DFT results

triclinic iron ruthenium phosphide (FeRuP8) (P-1, No. 2) | r2SCAN | formation energy -0.24 eV per atom
orthorhombic B3N3H2 (Pmmn, No. 59) | r2SCAN+rVV10 | formation energy -0.98 eV per atom
orthorhombic strontium ruthenium oxide (Sr2Ru2O7) (Cmc21, No. 36) | r2SCAN | shear modulus 55 GPa | Young's modulus 141 GPa
cubic yttrium carbide (Y4C3) (I-43d, No. 220), bands: hse06, direction: fastest, kelvin: 300, field: 100, length: 50 | ensemble Monte Carlo (on r2SCAN's valleys corrected by HSE06) (remark: with imaginary phonons left out) | electron mobility along the field by Monte Carlo 280 cm²/(V s)
rhombohedral nickel technetium oxide (NiTcO3) (R-3, No. 148) | r2SCAN+U (remark: the magnetic order is undecided) | largest atomic moment 1.64 μB | magnetisation 0.00 T | lead of parallel spins over the best other order -175 meV per magnetic atom
Co2OsGe4 (I41/a) | r2SCAN | volume 14.3 Å³ per atom
hexagonal W4Re3CN2 (P-6m2, No. 187) | Meep, on r2SCAN | wire-grid extinction ratio at 365 nm 64.5 dB | wire-grid transmittance at 365 nm 58 %
K3LiMg2Ge2O8 (Pca21) | r2SCAN+rVV10 | bulk modulus 57 GPa
rhombohedral yttrium nickel zirconium oxide (Y4Ni3ZrO14) (R-3m, No. 166), temperature: 300 | Boltzmann equation in r2SCAN+U | mean width of the phonons, as a share of their frequency, in r2SCAN+U at 300 K 3.8 % | share of the lattice thermal conductivity that is tunnelling between modes at 300 K by the Boltzmann equation in r2SCAN+U 16.08 %
orthorhombic calcium lanthanum titanium nitride (Ca3LaTi4N8) (Cmm2, No. 35), (100) facet | r2SCAN | surface energy 1.28 J/m²
LaGaGeO5 (Pbam) | r2SCAN | shear modulus 79 GPa | Young's modulus 206 GPa
Ti2Sn3O10 (Pca21) | r2SCAN | bulk modulus 200 GPa